Computed values

* orthorhombic Sc₂ZnIn₅ (space group Amm2, #38): r2SCAN absorption cross section per unit volume of a small sphere in water from 400 to 700 nm 13 μm²/μm³, absorption cross section per unit volume of a small sphere in water from 700 to 1350 nm 3.1 μm²/μm³
* V5CrMn4 (space group P4/mmm): r2SCAN absorption cross section per unit volume of a small sphere in water from 400 to 700 nm 8.8 μm²/μm³, absorption cross section per unit volume of a small sphere in water from 700 to 1350 nm 5.7 μm²/μm³
* CaAu2Zn2Ga (space group P-3m1): r2SCAN absorption cross section per unit volume of a small sphere in water from 400 to 700 nm 11 μm²/μm³, absorption cross section per unit volume of a small sphere in water from 700 to 1350 nm 4.8 μm²/μm³
* B2 YAl: r2SCAN absorption cross section per unit volume of a small sphere in water from 400 to 700 nm 12 μm²/μm³, absorption cross section per unit volume of a small sphere in water from 700 to 1350 nm 2.5 μm²/μm³
* Ba2PdGe2 (space group C2/m): r2SCAN absorption cross section per unit volume of a small sphere in water from 400 to 700 nm 20 μm²/μm³, absorption cross section per unit volume of a small sphere in water from 700 to 1350 nm 7.2 μm²/μm³
* orthorhombic PdZn₅ (space group Pmmn, #59): r2SCAN absorption cross section per unit volume of a small sphere in water from 400 to 700 nm 15 μm²/μm³, absorption cross section per unit volume of a small sphere in water from 700 to 1350 nm 2.5 μm²/μm³
* Sr4Pt3Au (space group Pmm2): r2SCAN absorption cross section per unit volume of a small sphere in water from 400 to 700 nm 15 μm²/μm³, absorption cross section per unit volume of a small sphere in water from 700 to 1350 nm 6.9 μm²/μm³
* monoclinic La₄IrCu (space group P2₁/m, #11): r2SCAN absorption cross section per unit volume of a small sphere in water from 400 to 700 nm 22 μm²/μm³, absorption cross section per unit volume of a small sphere in water from 700 to 1350 nm 4.4 μm²/μm³
* LiPd2Al4 (space group R-3m): r2SCAN absorption cross section per unit volume of a small sphere in water from 400 to 700 nm 30 μm²/μm³, absorption cross section per unit volume of a small sphere in water from 700 to 1350 nm 1.5 μm²/μm³
* cubic FeRuIrGa (space group F4̄3m, #216): r2SCAN absorption cross section per unit volume of a small sphere in water from 400 to 700 nm 8.6 μm²/μm³, absorption cross section per unit volume of a small sphere in water from 700 to 1350 nm 4.7 μm²/μm³
* cubic ScCo₂Ga (space group Fm3̄m, #225): r2SCAN absorption cross section per unit volume of a small sphere in water from 400 to 700 nm 14 μm²/μm³, absorption cross section per unit volume of a small sphere in water from 700 to 1350 nm 6.3 μm²/μm³
* cubic VFeCoSn (space group F4̄3m, #216): r2SCAN absorption cross section per unit volume of a small sphere in water from 400 to 700 nm 12 μm²/μm³, absorption cross section per unit volume of a small sphere in water from 700 to 1350 nm 3.6 μm²/μm³
* LaIr5 (space group P6/mmm): r2SCAN absorption cross section per unit volume of a small sphere in water from 400 to 700 nm 14 μm²/μm³, absorption cross section per unit volume of a small sphere in water from 700 to 1350 nm 3.0 μm²/μm³
* tetragonal YPt₇Ge₂ (space group I4/mmm, #139): r2SCAN absorption cross section per unit volume of a small sphere in water from 400 to 700 nm 12 μm²/μm³, absorption cross section per unit volume of a small sphere in water from 700 to 1350 nm 5.3 μm²/μm³
* orthorhombic Cu₂AsSeS₂ (space group Cmc2₁, #36): r2SCAN absorption cross section per unit volume of a small sphere in water from 400 to 700 nm 9.0 μm²/μm³, absorption cross section per unit volume of a small sphere in water from 700 to 1350 nm 9.6 μm²/μm³
* K3Pb2CeSe6 (space group C2/m): r2SCAN+rVV10 absorption cross section per unit volume of a small sphere in water from 400 to 700 nm 6.5 μm²/μm³, absorption cross section per unit volume of a small sphere in water from 700 to 1350 nm 4.7 μm²/μm³
* BaCuF6 (space group R-3m): r2SCAN absorption cross section per unit volume of a small sphere in water from 400 to 700 nm 11 μm²/μm³, absorption cross section per unit volume of a small sphere in water from 700 to 1350 nm 3.4 μm²/μm³
* monoclinic NbWSi₄ (space group C2/m, #12): r2SCAN absorption cross section per unit volume of a small sphere in water from 400 to 700 nm 6.4 μm²/μm³, absorption cross section per unit volume of a small sphere in water from 700 to 1350 nm 5.6 μm²/μm³
* orthorhombic La₃Mg₂Pt₃In (space group Amm2, #38): r2SCAN absorption cross section per unit volume of a small sphere in water from 400 to 700 nm 22 μm²/μm³, absorption cross section per unit volume of a small sphere in water from 700 to 1350 nm 6.6 μm²/μm³
* tetragonal Ba₆Bi₃O₂ (space group I4/mmm, #139): r2SCAN+rVV10 absorption cross section per unit volume of a small sphere in water from 400 to 700 nm 7.8 μm²/μm³, absorption cross section per unit volume of a small sphere in water from 700 to 1350 nm 4.0 μm²/μm³
* Sr3Au4In4 (space group Immm): r2SCAN absorption cross section per unit volume of a small sphere in water from 400 to 700 nm 20 μm²/μm³, absorption cross section per unit volume of a small sphere in water from 700 to 1350 nm 6.3 μm²/μm³
* orthorhombic Y₆In₅Sn (space group Immm, #71): r2SCAN absorption cross section per unit volume of a small sphere in water from 400 to 700 nm 15 μm²/μm³, absorption cross section per unit volume of a small sphere in water from 700 to 1350 nm 4.2 μm²/μm³
* Ca2NiSi3 (space group Fmmm): r2SCAN absorption cross section per unit volume of a small sphere in water from 400 to 700 nm 15 μm²/μm³, absorption cross section per unit volume of a small sphere in water from 700 to 1350 nm 7.3 μm²/μm³
* tetragonal Mo₂IrB₂ (space group P4/mbm, #127): r2SCAN absorption cross section per unit volume of a small sphere in water from 400 to 700 nm 7.8 μm²/μm³, absorption cross section per unit volume of a small sphere in water from 700 to 1350 nm 3.5 μm²/μm³